Simulation summary

Q: What does PBE+rVV10L give for hexagonal molybdenum mononitride (P6_3/mmc, hexagonal) ((0001) biaxial strain, ε = -2%)?
A: The density of states at the Fermi level is 0.362 states/eV per atom, the energy relative to the unstrained cell is 19.42 meV/atom and the mean in-plane stress, positive in tension is -15.82 GPa.

Task: estimate the SevenNet-0+D3(BJ) (machine-learned potential) result for rhombohedral CdInAlO4 (R3m, rhombohedral) (uniaxial strain ε = +1% along [11-20]).
Answer: energy relative to the unstrained cell 0.427 meV/atom and uniaxial stress, positive in tension 1.093 GPa

Q: What does PET-OMAD-S (machine-learned potential) give for monoclinic ZrTi3Si4 (Pm, monoclinic)?
A: The bulk modulus is 142 GPa.

Q: What does GGA-PBEsol give for Sc4InBN6 (Cm)?
A: The hole mass (harmonic mean over directions) is 0.639 m_e.

Task: estimate the GGA-PBE result for monoclinic SnSi9 (Cm, monoclinic).
Answer: lattice constant a 13.08 Å, lattice constant b 3.945 Å, lattice constant c 9.676 Å, density 2.834 g/cm³, mean distance to the nearest neighbour 2.388 Å and β of the conventional cell 119.3 °

Task: estimate the revTPSS result for cubic sodium tetraselenoantimonate.
Answer: theoretical band gap 1.26 eV

Q: What does GGA-PBE give for orthorhombic Ni3Ag3Al2 (Pmm2, orthorhombic) ((001) biaxial strain, ε = -2%)?
A: The longest distance from Ni to its first shell of neighbours is 2.915 Å and the strain normal to the (001) plane is 2.490 %.

Task: estimate the GGA-PBEsol result for nickeline (nickel monoarsenide) (P6_3/mmc, hexagonal) (remark: doubtful: it includes the strain energy of another functional's geometry).
Answer: energy of formation -0.31 eV/atom
Experiment gives NiAs (P63/mmc) a formation enthalpy of -72 kJ/mol (hexagonal, 298 K).